Computed values

RPBE on rescaled r2SCAN geometries run on an extra Br atom in amorphous Ti35Si22N43, mean over cells, without zero-point energy (remark: not checked against measurements; a site's energy may be too low, if the glass itself settled; a most stable site has a host atom moved to another place, and a lower one may have been missed; the glass itself settled at a site, which makes this unsure; a learned potential made the glass) finished: absorption energy per atom at the most stable site relative to Br2 gas = -0.45 eV
r2SCAN run on one additional N atom incorporated in an amorphous W2C matrix, one amorphous cell, energetically most favourable site, W 1.99 Å, W 2.00 Å, W 2.01 Å, W 2.15 Å, W 2.22 Å nearby, zero-point energy excluded (remark: not checked against measurements; a most stable site has a host atom moved to another place, and a lower one may have been missed; a learned potential made the glass) finished: absorption energy per atom at the most stable site relative to N2 gas = -0.88 eV
PBEsol on rescaled r2SCAN geometries run on one additional O atom incorporated in an amorphous Ni55W45 matrix, mean of the supercells, without zero-point correction (remark: not checked against measurements; the glass itself settled at a site, which makes this unsure; a cell of the glass isn't fully settled; a most stable site has a host atom moved to another place, and a lower one may have been missed; a learned potential made the glass) finished: energy change per atom on dissolving from triplet O2 gas into the most stable site = -2.44 eV
RPBE on rescaled r2SCAN geometries run on one additional Ar atom incorporated in an amorphous TiN matrix, in one cell, at the most stable site, with nearby atoms Ti 2.44, Ti 2.61, Ti 2.64, N 2.69 Å away, without zero-point energy (remark: not checked against measurements; the glass itself settled at a site, which makes this unsure; a most stable site has a host atom moved to another place, and a lower one may have been missed; a learned potential made the glass) finished: solution energy at the most stable site per atom, from Ar gas = 2.77 eV
RPBE on rescaled r2SCAN geometries run on one additional N atom incorporated in an amorphous Ta50Si20N30 matrix, mean of the supercells, without zero-point correction (remark: not checked against measurements; the glass itself settled at a site, which makes this unsure; a learned potential made the glass) finished: absorption energy per atom at the most stable site relative to N2 gas = -0.90 eV
RPBE on rescaled r2SCAN geometries run on one additional C atom incorporated in an amorphous W4N matrix, mean of the supercells, without zero-point correction (remark: not checked against measurements; the glass itself settled at a site, which makes this unsure; a cell of the glass isn't fully settled; a most stable site has a host atom moved to another place, and a lower one may have been missed; a learned potential made the glass) finished: heat of solution per atom at the most favorable site, relative to diamond = -0.77 eV
RPBE on rescaled r2SCAN geometries run on one additional Cl atom incorporated in an amorphous W36Si14N50 matrix, in one cell, at the most stable site, with nearby atoms Si 2.12, W 2.53, W 3.14 Å away, without zero-point energy (remark: not checked against measurements; a site's energy may be too low, if the glass itself settled; a cell of the glass isn't fully settled; a most stable site has a host atom moved to another place, and a lower one may have been missed; a learned potential made the glass) finished: absorption energy per atom at the most stable site relative to Cl2 gas = -0.37 eV
r2SCAN run on one additional F atom incorporated in an amorphous Ti42C17N41 matrix, not ZPE-corrected, lowest-energy site of one cell, surrounding Ti atoms at 2.06, 2.10 and 2.20 Å (remark: not checked against measurements; a site's energy may be too low, if the glass itself settled; a cell of the glass isn't fully settled; a most stable site has a host atom moved to another place, and a lower one may have been missed; a learned potential made the glass) finished: absorption energy per atom at the most stable site relative to F2 gas = -4.63 eV
PBEsol on rescaled r2SCAN geometries run on an extra He atom in amorphous Ti35Al15N50, in one cell, at the most stable site, with nearby atoms Al 2.43, Al 2.53, N 2.63, Ti 2.70, N 2.72, Al 2.73, N 2.75, Ti 3.40 Å away, without zero-point energy (remark: not checked against measurements; the glass itself settled at a site, which makes this unsure; a most stable site has a host atom moved to another place, and a lower one may have been missed; a learned potential made the glass) finished: solution energy at the most stable site per atom, from He gas = 0.38 eV
RPBE on rescaled r2SCAN geometries run on one additional O atom incorporated in an amorphous Ti35Al15N50 matrix, in one cell, at the most stable site, with nearby atoms Al 1.76, Ti 1.93, Al 2.00 Å away, without zero-point energy (remark: not checked against measurements; a most stable site has a host atom moved to another place, and a lower one may have been missed; a learned potential made the glass) finished: energy change per atom on dissolving from triplet O2 gas into the most stable site = -4.83 eV
RPBE on rescaled r2SCAN geometries run on one additional F atom incorporated in an amorphous Ta2N matrix, not ZPE-corrected, lowest-energy site of one cell, surrounding Ta atoms at 2.07, 2.09 and 2.51 Å (remark: not checked against measurements; a site's energy may be too low, if the glass itself settled; a most stable site has a host atom moved to another place, and a lower one may have been missed; a learned potential made the glass) finished: absorption energy per atom at the most stable site relative to F2 gas = -3.09 eV
r2SCAN run on an extra F atom in amorphous W2C, mean over cells, without zero-point energy (remark: not checked against measurements; the glass itself settled at a site, which makes this unsure; a most stable site has a host atom moved to another place, and a lower one may have been missed; the search's rougher settings may have chosen the wrong site or path; a learned potential made the glass) finished: absorption energy per atom at the most stable site relative to F2 gas = -2.09 eV
PBEsol on rescaled r2SCAN geometries run on one additional O atom incorporated in an amorphous WN matrix, mean of the supercells, without zero-point correction (remark: not checked against measurements; a most stable site has a host atom moved to another place, and a lower one may have been missed; the glass itself settled at a site, which makes this unsure; a learned potential made the glass) finished: energy change per atom on dissolving from triplet O2 gas into the most stable site = -2.77 eV
r2SCAN run on one additional H atom incorporated in an amorphous Ti47N33O20 matrix, most favorable site in a single supercell, 2.00, 2.00, 2.02 and 2.40 Å from nearby Ti atoms, zero-point energy not included (remark: not checked against measurements; a learned potential made the glass) finished: absorption energy per atom at the most stable site relative to H2 gas = -0.66 eV
r2SCAN run on one additional He atom incorporated in an amorphous Ti35Si22N43 matrix, in one cell, at the most stable site, with nearby atoms N 2.47, Ti 2.49, N 2.58, N 2.60, N 2.66, Si 2.69, Si 2.75, N 2.76, N 2.76, Si 2.78, Ti 2.90, Ti 2.97, Ti 3.10, Ti 3.14 Å away, without zero-point energy (remark: not checked against measurements; a learned potential made the glass) finished: solution energy at the most stable site per atom, from He gas = 0.53 eV
PBEsol on rescaled r2SCAN geometries run on one additional Br atom incorporated in an amorphous MoN matrix, in one cell, at the most stable site, with nearby atoms Mo 2.51, Mo 2.52, Mo 2.60, N 2.64, Mo 2.67, N 2.72 Å away, without zero-point energy (remark: not checked against measurements; a most stable site has a host atom moved to another place, and a lower one may have been missed; a learned potential made the glass) finished: absorption energy per atom at the most stable site relative to Br2 gas = 0.37 eV
r2SCAN run on one additional F atom incorporated in an amorphous Ta50C25N25 matrix, not ZPE-corrected, lowest-energy site of one cell, surrounding Ta atoms at 2.12, 2.16 and 2.52 Å (remark: not checked against measurements; a site's energy may be too low, if the glass itself settled; a most stable site has a host atom moved to another place, and a lower one may have been missed; a learned potential made the glass) finished: absorption energy per atom at the most stable site relative to F2 gas = -4.02 eV
r2SCAN run on one additional F atom incorporated in an amorphous Ru72B28 matrix, one amorphous cell, energetically most favourable site, Ru 2.16 Å, Ru 2.23 Å, Ru 2.31 Å, Ru 2.37 Å, Ru 2.58 Å nearby, zero-point energy excluded (remark: not checked against measurements; a most stable site has a host atom moved to another place, and a lower one may have been missed; a learned potential made the glass) finished: absorption energy per atom at the most stable site relative to F2 gas = -0.36 eV
PBEsol on rescaled r2SCAN geometries run on an extra B atom in amorphous WN, in one cell, at the most stable site, with nearby atoms W 2.05, W 2.13, W 2.29, W 2.30, W 2.38, W 2.52 Å away, without zero-point energy (remark: not checked against measurements; a most stable site has a host atom moved to another place, and a lower one may have been missed; a learned potential made the glass) finished: lowest-energy-site solution energy per atom vs. α-rhombohedral B = -0.22 eV
r2SCAN run on one additional Cl atom incorporated in an amorphous Ta50Si20N30 matrix, mean of the supercells, without zero-point correction (remark: not checked against measurements; a site's energy may be too low, if the glass itself settled; a most stable site has a host atom moved to another place, and a lower one may have been missed; the glass itself settled at a site, which makes this unsure; a learned potential made the glass) finished: absorption energy per atom at the most stable site relative to Cl2 gas = -0.18 eV
r2SCAN run on one additional B atom incorporated in an amorphous Ta36Si14N50 matrix, in one cell, at the most stable site, with nearby atoms Si 2.05, Si 2.15, Ta 2.29, Ta 2.44, Ta 2.59, Ta 2.63, Ta 2.69, Ta 2.92 Å away, without zero-point energy (remark: not checked against measurements; a learned potential made the glass) finished: lowest-energy-site solution energy per atom vs. α-rhombohedral B = -0.12 eV
PBEsol on rescaled r2SCAN geometries run on one additional Ar atom incorporated in an amorphous Ta2N matrix, in one cell, at the most stable site, with nearby atoms N 2.71, N 2.72, Ta 2.74, N 2.81, Ta 2.82, Ta 2.86, N 2.92, N 2.97, Ta 3.17, Ta 3.30, Ta 3.38, Ta 3.47 Å away, without zero-point energy (remark: not checked against measurements; the glass itself settled at a site, which makes this unsure; a learned potential made the glass) finished: solution energy at the most stable site per atom, from Ar gas = 3.58 eV
r2SCAN run on an extra Br atom in amorphous Ti37Al27C36, in one cell, at the most stable site, with nearby atoms Al 2.54, Ti 2.54, Ti 2.72, Ti 2.75, Al 2.79, Ti 2.93, Ti 3.18 Å away, without zero-point energy (remark: not checked against measurements; a most stable site has a host atom moved to another place, and a lower one may have been missed; a learned potential made the glass) finished: absorption energy per atom at the most stable site relative to Br2 gas = -0.31 eV